Simulation summary

compound	space group	case	functional	remark	result
ferroelectric orthorhombic HfO2	-	Y replacing Hf complexed with Ta replacing Hf (YHf–TaHf)	hybrid DFT (HSE06)	some electrons of Ta_Hf–Y_Hf(-6) may be the host's own; Ta_Hf–Y_Hf(-6) may not be converged; some electrons of Ta_Hf(-5) may be the host's own; Ta_Hf(-5) may not be converged	binding energy (positive if they attract) (Fermi level at the conduction band's bottom) -0.40 eV
quartz (SiO2)	P3221	Na in an interstitial position complexed with S replacing O (Na(i)–S(O))	hybrid DFT (HSE06)	S_O–Na_i(+3) may not be converged; the host may rearrange around S_O–Na_i(+3); S_O(+2) may not be converged; the host may rearrange around S_O(+2)	binding energy (positive if they attract) (S_O(+2) + Na_i(+1) → S_O–Na_i(+3)) -1.75 eV